First-principles data

CuMnO<sub>2</sub> (R-3m) by vdW-DF-C09 (remark: doubtful: it includes the strain energy of another functional's geometry) → E<sub>f</sub> -1.38 eV per atom
Zr<sub>5</sub>WZn<sub>2</sub> (I4/mmm), ε<sub>biax</sub> = -3% in the (110) plane, all other strains zero by HSE06 → calculated energy band gap 0.00 eV
Mg<sub>2</sub>Zn<sub>3</sub>S<sub>2</sub>Te<sub>3</sub> (R3m) by GGA-PBEsol (remark: without LO-TO splitting) → ω<sub>max</sub>(Γ) 328 cm-1
BaSrZrS4 (I4mm) by r²SCAN → harmonic mean of the directional hole effective masses 0.875 m_e
C<sub>6</sub>Cl<sub>3</sub>F<sub>3</sub> (C2/c) by LDA → calculated minimum direct energy gap 3.368 eV
tetragonal rutile SnO<sub>2</sub>, +1.6% [110] uniaxial strain by PET-MAD-S 1.6 (machine-learned potential) → strain energy 3.260 meV atom⁻¹, uniaxial normal stress (compression negative) 5.327 GPa
Fe<sub>2</sub>PdNi<sub>5</sub> (Pbam), biaxially strained by -0.5% in the (001) plane by GGA-PBEsol → near-Fermi-level density of states (DOS, window half-width ≈ 0.4 eV) 0.881 states/eV per atom, degree of spin polarisation around E<sub>F</sub> -62.95 %, highest spin moment of any atom 2.915 Bohr magnetons, strain energy 0.523 meV atom⁻¹, average in-plane stress (tensile positive) -1.278 GPa
Y4IrTe3 (I4/mmm) by r²SCAN → E<sub>f</sub> -1.23 eV per atom
Bi<sub>3</sub>Sb<sub>2</sub>Se (Immm) by HSE06 → near-Fermi-level density of states (DOS, window half-width ≈ 0.2 eV) 0.445 states/eV per atom
SbS<sub>2</sub> (C2/m), biaxially strained by +1.5% in the (001) plane by rev-vdW-DF2 → m<sub>e</sub>* 0.46 m_e
FeSi (P21/c) by PBEsol+DMFT → highest long-lived on-site d-electron moment in the paramagnetic (PM) phase 0.438 Bohr magnetons, max. instantaneous d moment 1.680 Bohr magnetons, quasiparticle mass enhancement 1.566
CsSnTe2 (I4/mcm) by r²SCAN → near-Fermi-level density of states (DOS, window half-width ≈ 0.2 eV) 0.382 states/eV per atom